Calculated properties

formula  case  theory  remark  result
(10-10) face of beta-Si3N4 carrying 4.5 NH2 and 4.5 NH groups per square nanometer  etch step (*N)SiF3 + HF(g) + NH3(g) → *NH + NH3(g) + SiF4(g) (HF breaking the last Si-N back bond, with NH3 as the proton's relay; once the site has reacted with 2 HF; the site also has a dative bond to *NH2), in-plane cell area of 1.32 nm²  HSE06-D3(BJ)//r2SCAN+rVV10  r2SCAN+rVV10 missed its lab check on barriers  activation energy E_a with respect to the adsorbed reactant state 1.08 eV; ΔE‡ measured from the separated reactants -0.41 eV; activation energy of the reverse reaction starting from the adsorbed products 1.46 eV; effective barrier (largest energy rise from an earlier to a later state along the pathway, including desorption) 1.64 eV
Ge(111) surface with each topmost Ge atom bonded to one H atom  etch step (*Ge)3GeCl + HCl(g) → (*Ge)2GeCl2 + *GeH (HCl breaking the Ge-Ge back bond), in-plane cell area of 1.25 nm²  HSE06-D3(BJ)//r2SCAN+rVV10  r2SCAN+rVV10 missed its lab check on barriers  activation energy E_a with respect to the adsorbed reactant state 2.19 eV; ΔE‡ measured from the separated reactants 1.92 eV; E_a (reverse) 1.40 eV
amorphous SiO2 with 4.1 F per nm²  etch step (*O)SiF3 + H2O(g) → *OH + SiF3(OH)(g) (H2O breaking the last Si-O back bond; once the site has reacted with 2 HF), at the Si that starts bonded to F at 1.56, F at 1.57, F at 1.57 and O at 1.60 Å, whose 1.60 Å bond breaks, 1.45 nm² cell  HSE06-D3(BJ)//r2SCAN+rVV10 with a CCSD(T) cluster correction  r2SCAN+rVV10 missed its lab check on barriers; one patch of a glass that a learned potential made; one site of one small amorphous model; the surface is metastable, as it has a lower form  activation energy E_a with respect to the adsorbed reactant state 1.41 eV; ΔE‡ measured from the separated reactants 0.86 eV; activation energy of the reverse reaction starting from the adsorbed products 1.07 eV
H-covered Si(001)-2×1 with rebonded SB steps  reaction SiH3(g) + H* → SiH4(g) (abstraction by a radical) at a surface Si atom that is rebonded to a step, 4.73 nm² cell  r2SCAN+rVV10  this method missed its lab check on barriers; a barrierless path may exist; the surface has already gained unpaired spins  energy barrier measured from the adsorbed state 0.55 eV